compound, symmetry, system, functional, remark, result
intermetallic Y3Ni5Al19, Cmcm, -, r²SCAN, -, average volume per atom 16.0 Å³/atom
Y3SiN2, P6_3/mmc, (10-10) surface plane, r²SCAN+rVV10, -, E_vac − EF 2.63 eV
dysprosium bismuth oxide (Dy3BiO3), C2/m, (100) surface plane, band alignment in G0W0 (on r²SCAN's bands), about 0.6 eV less on a face of like energy; 4f levels left out, G₀W₀ quasiparticle conduction-band discontinuity at the lowest-energy face with respect to Si 2.37 eV
rock-salt InP, Fm-3m, interstitial C, r²SCAN, sensitive to the k-mesh, binding energy of an extra carbon atom to the host lattice -1.76 eV
antiperovskite Mg3SbN, -, "neutral N vacancy defect, under nitrogen-rich conditions", r²SCAN+rVV10, -, defect formation energy 3.34 eV
DyFe2SiC, Cmcm, (110) surface plane, r²SCAN, -, surface energy per unit area 2.22 J/m2
Ni5B3, I4/mcm, -, r²SCAN, -, bulk modulus 271 GPa
V6MnGa, Pm-3, -, r²SCAN, -, elongation of the crystal's equilibrium form 1; flatness of the equilibrium crystal habit 1; relative area of the most exposed facet family in the Wulff construction 44 %; surface energy weighted by Wulff facet area fractions 2.57 J/m2; formation energy of a 5 nm nanoparticle 0.089 eV per atom; ECS sphericity 0.97
calcium zinc germanide (Ca2Zn5Ge3), Ibam, -, r²SCAN+rVV10, -, elongation of the crystal's equilibrium form 1.01; flatness of the equilibrium crystal habit 1.023; surface energy weighted by Wulff facet area fractions 1.06 J/m2; formation energy of a 5 nm nanoparticle -0.246 eV per atom; ECS sphericity 0.96
Cd3SiO5 (tricadmium silicate), P4/nmm, (101) surface plane, r²SCAN+rVV10, -, electron affinity Eea calculated with a semilocal XC functional 4.79 eV; depth of the valence band maximum below the vacuum level in semilocal DFT 6.33 eV
strontium indium oxide (Sr3In2O6), Pmc2_1, -, r²SCAN, -, bulk modulus 112 GPa
Zn8AlSi7Sb16, I-4, (211) surface plane, r²SCAN, -, surface energy per unit area 0.71 J/m2